Simulation summary

At the r2SCAN level, a (001) slab of YAgSnTe3 (P21/m, monoclinic) (9.4-Å-thick slab) shows a CBM depth below vacuum of 3.98 eV. According to LDA, a (100) surface slab of Na2Tl3Br5 (thickness t ≈ 13 Å (ordered-cell indices)) has a CBM depth below vacuum of 3.40 eV. At the PBEsol level, a (11-20) slab of Eu2H3Br (P-3m1, trigonal) (4.0-Å-thick slab) shows a CBM depth below vacuum of 2.10 eV. According to SG4, a (001) slab of baryte-type caesium permanganate (7.9-Å-thick slab) has a CBM depth below vacuum of 4.65 eV. According to r2SCAN+D3(BJ), a (100) slab of tetragonal cesium strontium chloride (15.5-Å-thick slab) has a CBM depth below vacuum of 1.71 eV. According to rMS-RPBEl, a nanosheet of HfTiS2Se2 (Pm, monoclinic) (3-layer slab) has a CBM depth below vacuum of 5.37 eV. According to SCAN, a sheet of Li2PdI6 (P-31m) (1 layer) has a CBM depth below vacuum of 5.32 eV. At the HSE06 level, a (100) slab of double perovskite strontium cobalt tungstate (I4/m, tetragonal) (5.5-Å-thick slab) (remark: not the ground state; doubtful: this k-mesh is coarse for a metal) shows a CBM depth below vacuum of 2.38 eV. At the LAK level, a (001) slab of wolframite-type magnesium wolframate (4.9-Å-thick slab) shows a CBM depth below vacuum of 3.10 eV. According to HSE12, a (100) slab of Hg2SeTe (Pmn21, orthorhombic) (6.7-Å-thick slab) has a CBM depth below vacuum of 4.08 eV. At the PBEsol level, the (001) surface of MgHgO2 (C2/c) (5.3 Å film) shows a CBM depth below vacuum of 3.42 eV. At the optB86b-vdW level, a (101) slab of Pb2SSe (I41/amd, tetragonal) (10.7-Å-thick slab) shows a CBM depth below vacuum of 3.58 eV. According to optB86b-vdW, a (11-20) slab of CsNaPH (P3m1, trigonal) (10.2-Å-thick slab) has a CBM depth below vacuum of 2.25 eV. According to WC, the (100) surface of Rb2AgAuH6 (I4/mmm) (8.7 Å film) has a CBM depth below vacuum of 2.19 eV. According to r2SCAN, a (100) slab of Mg3ZnO4 (P4/nmm, tetragonal) (7.5-Å-thick slab) has a CBM depth below vacuum of 2.93 eV. At the PBEsol level, a (010) slab of CuHg2InSe4 (Cm, monoclinic) (6.3-Å-thick slab) shows a CBM depth below vacuum of 4.38 eV. According to vdW-DF3-opt1, the (010) surface of YSbS3 (P21/m) (8.1 Å film) has a CBM depth below vacuum of 4.16 eV. According to vdW-DF3-opt1, a (311) slab of K2Pt (Fm-3m, cubic) (11.3-Å-thick slab) has a CBM depth below vacuum of 2.44 eV. At the PBEsol level, a (010) slab of CsMgTlTe2 (C2/m, monoclinic) (7.0-Å-thick slab) shows a CBM depth below vacuum of 2.35 eV. According to PBEsol+D3, a (010) slab of SrAu2SnS4 (I222, orthorhombic) (7.6-Å-thick slab) has a CBM depth below vacuum of 4.03 eV. At the HISS level, a (100) slab of CdZn2SSe2 (I-4m2, tetragonal) (6.0-Å-thick slab) shows a CBM depth below vacuum of 3.48 eV. According to r2SCAN, the (110) surface of InAlAsSb (Pmn21) (3.7 Å film) has a CBM depth below vacuum of 3.51 eV. According to r2SCAN, a (100) slab of NaLiSeO4 (I-4, tetragonal) (10.5-Å-thick slab) has a CBM depth below vacuum of 3.15 eV. At the r2SCAN level, a (100) slab of Tl2MnSnTe4 (I-42m, tetragonal) (8.4-Å-thick slab) (remark: not the ground state) shows a CBM depth below vacuum of 4.45 eV.